Crystal & Symmetry & Case & Theory & Result \\
\hline
Ni3Fe3Cu2 & Cmmm & - & AM05 & density of states within about 0.4 eV of the Fermi energy 0.894 states/eV per atom; spin polarisation near the Fermi level -55.41 %; largest single-site spin moment (m_max) 2.730 μB \\
Y2PtSi & Amm2 & neutral V_Si, supercell size: 24 atoms & HSE06 & density of states within about 0.4 eV of the Fermi energy 0.401 states/eV per atom \\
Ta2WMoSe8 & P-6m2 & neutral V_Se (site 2 of 4), supercell size: 36 atoms & HSE06 & density of states within about 0.4 eV of the Fermi energy 0.313 states/eV per atom \\
CaLaPd5P2 & P4/mmm & Hf_Ca, sublattice concentration 1/4 & HSE06 & density of states within about 0.4 eV of the Fermi energy 0.212 states/eV per atom \\
MoNi2Cu & P4/mmm & - & HSE06 & density of states within about 0.4 eV of the Fermi energy 0.467 states/eV per atom \\
WAlO4 & Cmmm & Sn substituting for W, 1 in 4 & r2SCAN-L & density of states within about 0.4 eV of the Fermi energy 0.010 states/eV per atom \\
CeZn5 & P6/mmm & - & PBEsol & density of states within about 0.4 eV of the Fermi energy 1.636 states/eV per atom; largest single-site spin moment (m_max) 0.511 μB \\
La2Y3ScTe6 & P-1 & - & LDA & density of states within about 0.4 eV of the Fermi energy 0.667 states/eV per atom \\